{"compound": "CH₂NH* dissociating to CH₂N* + H* on Al/Cu-terminated θ-CuAl₂(101)", "method": "harmonic transition-state theory on RPBE//rev-vdW-DF2", "log10(k1/s⁻¹), forward step, T = 200 °C": -0.8, "log10(k1/s⁻¹), forward step, T = 300 °C": 1.7, "log10(k1/s⁻¹), forward step, T = 400 °C": 3.4, "300 °C reverse rate constant per site at unit coverages, log10(k/s⁻¹)": 3.6, "log10 of the probability of reaction per surface impingement from the gas at 300 °C": -8.3}
{"compound": "*CH₃CH₂OH → *CH₃CHOH + *H on CH₃*-precovered Ru(0001), 5.9 CH₃* nm⁻²", "system": "A = 1.02 nm²", "method": "harmonic transition-state theory on r2SCAN+rVV10//rev-vdW-DF2", "remark": "the same calculation in rev-vdW-DF2 missed its lab check on clean surfaces' barriers", "log10(k1/s⁻¹), forward step, T = 200 °C": 5.1, "log10(k1/s⁻¹), forward step, T = 300 °C": 6.3, "log10(k1/s⁻¹), forward step, T = 400 °C": 7.2, "300 °C reverse rate constant per site at unit coverages, log10(k/s⁻¹)": 5.9, "log10(sr) at 300 °C, with sr the reactive sticking coefficient without blocking by the layer": -5.8}
{"compound": "Ir(hfac)(CO)₂* → Ir(hfac)(CO)* + CO* step on an iridium(111) surface precovered with 11.2 aluminum atoms per nm²", "system": "1.61 nm² cell, hfac: hexafluoroacetylacetonate", "method": "harmonic transition-state theory on rev-vdW-DF2", "remark": "this method missed its lab check on clean surfaces' barriers; the surface itself rearranges; it may split as it lands; the search may have missed a lower arrangement of the layer; may be too fast, as any rise to the separated fragments isn't counted", "log10(k1/s⁻¹), forward step, T = 200 °C": 3.1, "log10(k1/s⁻¹), forward step, T = 300 °C": 4.8, "log10(k1/s⁻¹), forward step, T = 400 °C": 5.9}
{"compound": "the reaction Ru(CO)4* → Ru(CO)3* + CO* on Al/Ru-terminated RuAl(110)", "method": "harmonic transition-state theory on optB88-vdW//rev-vdW-DF2", "remark": "the same calculation in rev-vdW-DF2 missed its lab check on barriers; a bond is so stretched that an adsorbate may be little more than its pieces; a ligand is bound by another atom than usual; the barrier may be far too high, as the path may not begin at the reactant's lowest pose; it probably has a faster way to split; the saddle is mainly another motion than the bond's breaking; further bonds break past the saddle", "log10(k1/s⁻¹), forward step, T = 200 °C": 9.1, "log10(k1/s⁻¹), forward step, T = 300 °C": 10.1, "log10(k1/s⁻¹), forward step, T = 400 °C": 10.8}
{"compound": "reaction Rh(C2H4)2(acac)* → Rh(C2H4)(acac)* + C2H4* on Rh(111) precovered with 7.6 CO per nm²", "system": "1.57 nm² cell, acac: acetylacetonate", "method": "harmonic transition-state theory on RPBE//rev-vdW-DF2", "remark": "the barrier may be far too high, as the path may not begin at the reactant's lowest pose; a lower path may have been missed; no saddle was found on the path; may be too fast, as any rise to the separated fragments isn't counted; the reactant is unbound in this method, so this means little", "log10(k1/s⁻¹), forward step, T = 200 °C": 13.0, "log10(k1/s⁻¹), forward step, T = 300 °C": 13.1, "log10(k1/s⁻¹), forward step, T = 400 °C": 13.1}
{"compound": "the reaction Mo(CH2CHCH2)Cp(CO)2* → Mo(cyclo[CCHCHCHCH])(CH2CHCH2)(CO)2* + H* on Mo(321) precovered with 6.6 CO per nm²", "system": "1.67 nm² cell", "method": "harmonic transition-state theory on optB88-vdW//rev-vdW-DF2", "remark": "the same calculation in rev-vdW-DF2 missed its lab check on clean surfaces' barriers; an adsorbate's ring lies on the surface, and has nearly left its metal; the barrier may be far too high, as the path may not begin at the reactant's lowest pose; the barrier may be too low, as DFT didn't follow the whole path; may be too fast, as any rise to the separated fragments isn't counted", "log10(k1/s⁻¹), forward step, T = 200 °C": -2.0, "log10(k1/s⁻¹), forward step, T = 300 °C": 0.8, "log10(k1/s⁻¹), forward step, T = 400 °C": 2.8}
{"compound": "the reaction Ni(CH3N(CH3)CH2C(CH3)O)* → Ni* + CH3N(CH3)CH2C(CH3)O* on Al-terminated NiAl(100)", "method": "harmonic transition-state theory on r2SCAN+rVV10//rev-vdW-DF2", "remark": "the same calculation in rev-vdW-DF2 missed its lab check on barriers; an earlier saddle may be higher", "log10(k1/s⁻¹), forward step, T = 200 °C": 6.6, "log10(k1/s⁻¹), forward step, T = 300 °C": 7.5, "log10(k1/s⁻¹), forward step, T = 400 °C": 8.2, "300 °C reverse rate constant per site at unit coverages, log10(k/s⁻¹)": 5.4}
{"compound": "reaction Ni(iPr-dad)2* → Ni(iPr-dad)* + iPr-dad* on Ni/Si-terminated NiSi(111) precovered with 1.3 N(CH3)2 per nm²", "system": "1.54 nm² cell, iPr-dad: 1,4-diisopropyl-1,4-diazabutadiene", "method": "harmonic transition-state theory on rev-vdW-DF2", "remark": "this method missed its lab check on clean surfaces' barriers; the barrier may be too high, as the path starts above the reactants' lowest state; DFT didn't follow the whole path; may be too fast, as any rise to the separated fragments isn't counted", "log10(k1/s⁻¹), forward step, T = 200 °C": 2.5, "log10(k1/s⁻¹), forward step, T = 300 °C": 4.1, "log10(k1/s⁻¹), forward step, T = 400 °C": 5.3}
{"compound": "the reaction Co(acac)3* → Co(CH3C(O)CHC(CH2)O)(acac)2* + H* on Co/Si-terminated CoSi(100) precovered with 5.1 Cl per nm²", "system": "1.56 nm² cell, acac: acetylacetonate", "method": "harmonic transition-state theory on r2SCAN+rVV10//rev-vdW-DF2", "remark": "the same calculation in rev-vdW-DF2 missed its lab check on clean surfaces' barriers; the energy of spin polarization is rev-vdW-DF2's; the slab's lower magnetic state isn't used; may be too fast, as any rise to the separated fragments isn't counted", "log10(k1/s⁻¹), forward step, T = 200 °C": -6.1, "log10(k1/s⁻¹), forward step, T = 300 °C": -3.6, "log10(k1/s⁻¹), forward step, T = 400 °C": -1.9, "log10(sr) at 300 °C, with sr the reactive sticking coefficient without blocking by the layer": -16.6}